According to r2SCAN on HSE06 geometries, a N-for-O substitution neighboring a Nb-for-Hf substitution in m-HfO2 (charge -1, spin 1/2, on the O site with 4 Hf at a mean 2.20 Å, about C1 symmetry, nucleus: O with 2 Hf at 2.01 to 2.14 Å and 1 Nb at 2.05 Å, 2.05 Å from the atom with the most spin) (remark: the sign means little, as η is near 1) has a quadrupolar coupling constant χ of oxygen-17 of -1.54 MHz.